## Br2 F1 Ti1 (Immm)
r²SCAN+U+rVV10 results
electron mass within layers: 1.9 m_e
electron density of states mass: 4.4 m_e
effective density of conduction states at 300 K: 2.3e+20 per cm³
distance to the next conduction band of its spin: 0.01 eV
hole mass: 2.5 m_e
hole mass within layers: 2.2 m_e